Task: estimate the PBEsol result for triclinic CsSiS3 (P-1).
Answer: lowest optical-branch frequency at the BZ center (negative for an imaginary mode) 51.17 1/cm, average high-frequency dielectric constant 4.774 and directionally averaged long-wavelength refractive index 2.185